First-principles data

| compound | space group | system | functional | result |
|---|---|---|---|---|
| beta-Sn | I41/amd | at 3 GPa | PBEsol | lowest zone-centre optic mode frequency (negative when imaginary) 46.94 cm-1 |
| W$_2$MoC$_3$ | P$\bar{6}$m2, #187 | - | r2SCAN | lowest zone-centre optic mode frequency (negative when imaginary) 150.9 cm-1; ρ$_{ab}$ (phonon-limited, 300 K) 10.60 μΩ·cm; c-axis electron-phonon resistivity at 300 K 13.44 μΩ·cm; electron-phonon interaction constant lambda 0.168; electronic mean free path at T = 300 K 23.29 nm |